DFT results

* Hf3TaSe8 (space group P2/m): MS-B86bl density of states within about 0.4 eV of the Fermi level 0.276 states/eV per atom
* Sn3Ge2Si (space group #119): DFT-r2SCAN volume 28.2 Å³/atom
* Ba2CuZn (space group #194), (10-10) surface, 11.6 Å film: DFT-HSE06 (remark: doubtful: the k-mesh, or the interpolation on it, may be too coarse) density of states within about 0.2 eV of the Fermi level 0.726 states/eV per atom
* NbAl2W12 (space group I4/m): r2SCAN+SOC density of states within about 0.4 eV of the Fermi level 0.457 states/eV per atom, energy of mixing from AlW4 and NbW4 in the I4/m structure 13.87 meV/atom
* BaCuSi2P3 (space group #11): DFT-r2SCAN lattice constant a 4.556 Å, lattice constant b 10.19 Å, lattice constant c 6.964 Å
* MgIr2O6 (space group #136): DFT-HSE06 calculated band gap 0.00 eV
* SrMg2Pt (space group #160), In_Mg center (site 2 of 2), 12.5% In: DFT-PBEsol density of states within about 0.4 eV of the Fermi level 0.529 states/eV per atom
* Au8CuIn2 (space group #71), In_Au^× center (12-fold site), 33-atom cell: DFT-r2SCAN mean outward shift of the defect site's first shell of neighbours 0.043 Å, largest shift of a host atom 0.245 Å
* HfNb2VN4 (space group #156), Hf_Nb^× center (site 1 of 2), 32-atom cell: TM density of states within about 0.4 eV of the Fermi level 0.333 states/eV per atom
* Ga4Al4PAs7 (space group #146), v_As^× center (site 1 of 3), 32-atom cell, from the pure elements: DFT-HSE06 (remark: doubtful: it includes the strain energy of another functional's geometry) formation energy 2.85 eV
* Hf3Rh2NiInAl2 (space group #8), Al_Rh^× center, 27-atom cell: r2SCAN+rVV10 density of states within about 0.4 eV of the Fermi level 0.368 states/eV per atom
* Na2US3 (space group #12), (010) surface, 5.9 Å film: HISS electron affinity 2.99 eV